Sr3GeO5 in P4/ncc, interstitial Ge | HSE06 hybrid DFT | ε(4+/2+) − E_v: 1.49 eV | E_c − ε(4+/2+): 3.14 eV | ε(2+/0) − E_v: 2.82 eV | E_c − ε(2+/0): 1.81 eV | ε(0/−) − E_v: 3.99 eV | E_c − ε(0/−): 0.63 eV
CaAl2O4-II, substitutional N on the O site, crystallographic site 4e, x/a = 0.21, y/b = 0.07, z/c = 0.04 | r2SCAN with HSE06 band edges | ε(0/−) − E_v: 3.05 eV | E_c − ε(0/−): 3.21 eV
alpha-quartz SiO2, interstitial K neighboring substitutional S on the O site | PBE0 (remark: S_O–K_i(+1) is lower with its parts further apart; the host may rearrange around S_O–K_i(-1)) | ε(+/−) − E_v: 6.65 eV
baddeleyite-type HfO2, vacant Hf site neighboring substitutional Nb on the Hf site | r2SCAN meta-GGA (remark: Nb_Hf–v_Hf(-4) may not be converged; Nb_Hf–v_Hf can rearrange into a lower defect) | ε(3−/4−) − E_v: 4.09 eV
tetragonal double perovskite Ba2YTaO6, substitutional N on the O site, crystallographic site 4e, x/a = 0, y/b = 0, z/c = 0.26 | DD-RSH-CAM (remark: further charges may be stable) | ε(0/−) − E_v: 2.88 eV | E_c − ε(0/−): 3.44 eV
Sr2ZnWO6 in P21/c, O vacancy, site 4e at 0.31 0.24 0.03 | r2SCAN with HSE06 band edges (remark: further charges may be stable; The perfect crystal gains by a distortion that a defect or a carrier set off in another calculation, so it is probably unstable at 0 K, and these numbers are for the undistorted form) | ε(2+/0) − E_v: 3.55 eV | E_c − ε(2+/0): 1.03 eV | ε(0/−) − E_v: 3.96 eV | E_c − ε(0/−): 0.62 eV
InAl3Sb4 in P-43m, O on Sb's site | HSE06 hybrid DFT | ε(+/−) − E_v: 0.55 eV | E_c − ε(+/−): 0.96 eV
α-Al2O3 in R-3c, substitutional Si on the Al site neighboring substitutional Ge on the Al site | r2SCAN meta-GGA | ε(2+/0) − E_v: 4.31 eV | ε(0/2−) − E_v: 5.89 eV
Hf7ZrO16 in P-1, Hf vacancy, site 2i at 0.33 0.09 0.97 | HSE06 hybrid DFT | ε(0/−) − E_v: 1.96 eV | E_c − ε(0/−): 3.63 eV | ε(−/4−) − E_v: 1.98 eV | E_c − ε(−/4−): 3.60 eV
Bi2GeSe4 in R-3m, Bi vacancy | r2SCAN+rVV10 with HSE06 band edges (remark: further charges may be stable) | ε(3+/3−) − E_v: 0.06 eV | E_c − ε(3+/3−): 0.80 eV
N2 O1 Sr1 W1 in P1, vacant W site, on the 1a site, fractional coordinates 0.64, 0.62, 0.11 | r2SCAN with HSE06 band edges (remark: further charges may be stable) | ε(2+/2−) − E_v: 1.37 eV | E_c − ε(2+/2−): 0.04 eV
orthorhombic InVO4, vacant O site, Wyckoff position 8f (0, 0.25, 0.05) | r2SCAN with HSE06 band edges (remark: further charges may be stable) | ε(+/0) − E_v: 2.91 eV | E_c − ε(+/0): 1.80 eV | ε(0/−) − E_v: 3.76 eV | E_c − ε(0/−): 0.95 eV